First-principles data

a-InZnO (In:Zn = 1:2), Zn atom (bonded to 4 O; 3.44 Å from the defect) at an O vacancy (charge +2; the missing O was bonded to 2 In and 1 Zn; nearest metals In at 2.1 Å, Zn at 2.2 Å, In at 2.3 Å, Zn at 2.6 Å and Zn at 3.2 Å) / LAK on r2SCAN geometries (remark: such values missed their lab check; a learned potential made the glass) / nuclear quadrupole coupling constant C_Q of ⁶⁷Zn: 23.8 MHz